r²SCAN + T-matrix and Boltzmann transport predicts that Si on the Al site in aluminum arsenide (AlAs) (charge state +1, free-carrier scattering neglected) (remark: this method missed its lab check on dopants that give free carriers; the defect's scattering is probably a little low) has a threshold defect concentration (lowering the lattice thermal conductivity at 300 K by 10%) of 2.7e+19 cm⁻³ and a threshold defect concentration (lowering the lattice thermal conductivity at 300 K by 50%) of 4.8e+20 cm⁻³.

PBEsol ΔSCF on r²SCAN+rVV10 geometries gives a surface Hf atom (bonded to 7 O; 1.9 Å below the surface's top heavy atom; one of 3 alike) of monoclinic HfO2(-111) hydroxylated to 2.3 bridged and 2.3 terminal OH groups/nm² (remark: its lab check passed, but had no case like this; its calibration, in a metal, may not carry over; less sure for a transition metal in a compound) a core-level Hf 4f7/2 binding energy (from the vacuum level, calibrated to one measured line) of 20.92 eV.

r²SCAN-D4//ωB97X-D3(BJ) predicts that the gas-phase protolysis Ru(C2H5)Cp(CO)2 + N2H4 → Ru(NH2NH)(C2H5)(CO)2 + CpH (remark: the same calculation in ωB97M-V missed its lab check on transition metals' reaction enthalpies) has a reaction enthalpy at 298 K of 115.6 kJ/mol.

optB88-vdW//rev-vdW-DF2 gives dissociation of adsorbed SiClI3 into SiClI2* and I* on Si-terminated t-MoSi2(112) (tetragonal) (remark: the same calculation in rev-vdW-DF2 missed its lab check; an adsorbate has partly split; the saddle is mainly another motion than the bond's breaking; further bonds break past the saddle) an activation barrier from the adsorbed reactant of 0.12 eV.